Calculations on an O atom (bonded to 2 In and 1 Ga; 2.23 Å from the defect) at interstitial H (charge +1; as a hydroxyl; nearest metals Ga at 2.4 Å, Ga at 2.7 Å, Zn at 2.7 Å, Ga at 2.8 Å and Ga at 3.2 Å) in glassy InGaZnO4 with DFT (r2SCAN) (remark: such values missed their lab check; a learned potential made the glass; includes a lasting rearrangement of the glass) yield a NQCC C_Q for ¹⁷O of 4.98 MHz and an EFG asymmetry parameter η of 0.77.